Task: estimate the HSE06+SOC result for electrons in GeSe [R-3m, no. 166].
Answer: maximum PF/τ at 300 K 19 ×10¹⁰ W/(m K² s), maximum PF/τ at 600 K 51 ×10¹⁰ W/(m K² s) and maximum PF/τ at 900 K 89 ×10¹⁰ W/(m K² s)

Task: estimate the HSE06+SOC result for Na3Bi [Fm-3m, no. 225].
Answer: undoped Seebeck coefficient at 300 K in the density-of-states scattering model -70 μV/K, undoped Seebeck coefficient at 600 K in the density-of-states scattering model -59 μV/K and undoped Seebeck coefficient at 900 K in the density-of-states scattering model -45 μV/K